Calculated properties

* polar Pca2₁ HfO₂ containing Sc on 6.25% of cation sites together with compensating O-site vacancies on 1.56% of O sites, coherent with the (001) plane of the polar phase at -1% biaxial strain, in its own most stable orientation, one SQS supercell (Hf₃₀Sc₂O₆₃): r²SCAN+rVV10 effective coordination number of Sc 6.3, mean bond length of Sc 2.127 Å, effective coordination number of Hf 6.7, mean bond length of Hf 2.120 Å, effective coordination number of O 3.4, mean bond length of O 2.119 Å
* Sc,Cl-codoped t-Hf₀.₅Zr₀.₅O₂ (P42/nmc) with 6.25% Sc on the cation sublattice and 3.12% Cl on the anion sublattice, cell and ions relaxed to zero stress, single Hf₁₅Zr₁₅Sc₂O₆₂Cl₂ SQS cell: r²SCAN+rVV10 (remark: the tetragonal cell is distorted, and is tetragonal only on average) effective coordination number of Sc 6.2, mean bond length of Sc 2.153 Å, effective coordination number of Hf 6.4, mean bond length of Hf 2.133 Å, effective coordination number of Zr 6.6, mean bond length of Zr 2.146 Å
* antipolar orthorhombic (Pbca) HfO2 with Sc on 12.5% of the cation sites and compensating vacancies on 3.12% of the O sites, clamped to the polar phase's (111) plane at -2% biaxial strain, in its own lowest orientation, one quasi-random Hf28Sc4O62 cell: r²SCAN+rVV10 effective coordination number of Sc 6.3, mean bond length of Sc 2.129 Å, effective coordination number of Hf 6.6, mean bond length of Hf 2.112 Å, effective coordination number of O 3.4, mean bond length of O 2.115 Å
* monoclinic (P21/c) ZrO2 with Sc on 6.25% of the cation sites and W on 3.12% of the cation sites, stress-free, one quasi-random Zr29Sc2WO64 cell: r²SCAN+rVV10 effective coordination number of Sc 6.4, mean bond length of Sc 2.148 Å, effective coordination number of Zr 6.7, mean bond length of Zr 2.140 Å, effective coordination number of W 6.3, mean bond length of W 1.968 Å
* scandium and molybdenum co-doped Hf₀.₅Zr₀.₅O₂, antipolar orthorhombic phase (Pbca), at 12.5% and 6.25% of cation sites, respectively, cell and ions relaxed to zero stress, single Hf₁₃Zr₁₃Sc₄Mo₂O₆₄ SQS cell: r²SCAN+rVV10 effective coordination number of Sc 6.7, mean bond length of Sc 2.161 Å, effective coordination number of Hf 6.8, mean bond length of Hf 2.131 Å, effective coordination number of Zr 6.7, mean bond length of Zr 2.140 Å
* antipolar orthorhombic (Pbca) Hf0.25Zr0.75O2 with Sc on 12.5% of the cation sites and compensating vacancies on 3.12% of the O sites, stress-free, one quasi-random Zr21Hf7Sc4O62 cell: r²SCAN+rVV10 effective coordination number of Sc 6.4, mean bond length of Sc 2.140 Å, effective coordination number of Zr 6.6, mean bond length of Zr 2.141 Å, effective coordination number of Hf 6.6, mean bond length of Hf 2.121 Å